First-principles data

Within r2SCAN, AgAu4Ga2 in C2/m is found to have a reflectance at a wavelength of 450 nm of 67 %, a reflectance at a wavelength of 550 nm of 69 %, a reflectance at a wavelength of 633 nm of 71 % and a reflectance at a wavelength of 650 nm of 71 %.
Within r2SCAN, MoPt2Ag in P4/mmm is found to have a modulus of elasticity in shear of 85.7 GPa, a Young's modulus of 226 GPa, a Poisson ratio of 0.32, a calculated density of 15.7 g cm⁻³, an inverse volume compressibility of 205 GPa and a universal anisotropy index (5G_V/G_R + K_V/K_R − 6) of 0.31.